Computed values

[Al(C3H2O4)3]3- (solvent: water), octahedral, singlet, ligand bound by 6 carboxyl O; ligand, in any protonation state: malonate; B3LYP-D4/C-PCM with no outer waters; max. harmonic vib. freq.: 3156 1/cm
[Cu(C6H8N3O2)(H2O)] dissolved in water, distorted trigonal planar, singlet, ligand bound by 1 amine N and 1 ring N, protonated at ring N; ligand, in any protonation state: L-histidinate; B3LYP-D4/C-PCM with no outer waters; max. harmonic vib. freq.: 3827 1/cm